Simulation summary

Calculations on Ni2GeSi [Pmm2] with DFT-PBEsol yield a lattice constant a of 3.161 Å, a lattice constant b of 3.212 Å, a lattice constant c of 4.754 Å, a density of 7.501 g/cm³, a mean distance to the nearest neighbour of 2.343 Å and a shortest distance from Ni to its first shell of neighbours of 2.312 Å.
With DFT-PBE, we obtain for Li3P [P6/mmm] a static dielectric constant of 8.0.
Calculations on GdHfF₇ [P2₁] with PBE+U yield a calculated gap between filled and empty bands at the mesh's k-points, which can be wider than the band gap (0 if under 0.1 eV) of 6.69 eV.
With DFT (LDA), we obtain for Ge₂SSe [Pmn2₁] a mean electron effective mass of 0.20 electron masses.
Calculations on Mg₂HfSiO₆ [R3] with mBJ yield a calculated band gap of 6.94 eV.
With r2SCAN+D3(BJ), we obtain for WMo2ReS8 [Cm] (-3% uniaxial strain along [010]) a volume of 17.6 Å³ per atom.
Calculations on MoReS2Se2 [P-6m2] (+0.5% biaxial strain in the (0001) plane) with rev-vdW-DF2 yield a density of states within about 0.2 eV of the Fermi level of 0.429 states/eV per atom, an energy relative to the unstrained cell of 0.551 meV/atom and a mean in-plane stress, positive in tension of 0.814 GPa.
With HSE06@PBE, we obtain for a free-standing 2D crystal of Mo₃SSe₃Te₂ a calculated smallest direct gap of 1.948 eV.
With PET-OMAD-S (machine-learned potential), we obtain for Ti₂ZrMoSi₄ [Pm] (under uniaxial strain of -2% in the [001] direction) an energy relative to the unstrained cell of 3.119 meV/atom and a uniaxial stress, positive in tension of -3.307 GPa.
Calculations on ScAuH₂F₂ [R3m] (3 GPa) with MACE-MPA-0+D3(BJ) (machine-learned potential) yield a volume of 12.1 Å³ per atom.
With PBE+D3(BJ), we obtain for AlN ((101̄0) in-plane biaxial strain of +1.6%, no out-of-plane cell relaxation) an energy relative to the unstrained cell of 7.312 meV/atom and a mean in-plane stress, positive in tension of 7.228 GPa.
With DFT-PBE, we obtain for V₂O₅ [Cmmm] (lattice fixed to that of Ta₂O₅) a calculated band gap of 0.00 eV. As measured, unstrained V2O5 (orthorhombic, Pmmn) has an optical gap of 2.2 eV (single crystal, optical absorption edge).